Simulation summary

Compound	System	Method	Remark	Quadrupole coupling constant C_Q of ¹¹⁵In [MHz]
a-InGaZnO4 (low density, 5.24 g/cc)	In atom (bonded to 5 O; to 4 O without the defect; 2.88 Å from the defect) at interstitial H (charge -1; as a hydroxyl; nearest metals Ga at 2.6 Å, In at 2.7 Å, In at 2.7 Å, In at 2.9 Å and Zn at 3.0 Å)	HSE06 on r2SCAN geometries	such values missed their lab check, which had only other elements; a learned potential made the glass; metals trap two of the electrons, and in HSE06 such forms are almost never as stable as charge +1; includes a lasting rearrangement of the glass; the sign means little, as η is near 1	257
amorphous InGaZnO_x (In/Ga/Zn molar ratio 4/2/3)	In atom (bonded to 5 O; 2.68 Å from the defect) at an O vacancy (charge +2; the missing O was bonded to 3 In; nearest metals In at 2.3 Å, In at 2.4 Å, In at 2.7 Å, Ga at 3.0 Å and Zn at 3.1 Å)	HSE06 on r2SCAN geometries	such values missed their lab check, which had only other elements; a learned potential made the glass; includes a lasting rearrangement of the glass	404